- monoclinic Hf8C3N3 (C2/m, no. 12), C2/m order with 67% unlike pairs: SevenNet-0 (machine-learned potential) energy difference ΔE with respect to the C2/m arrangement having 33% dissimilar-atom pairs -17.21 meV atom⁻¹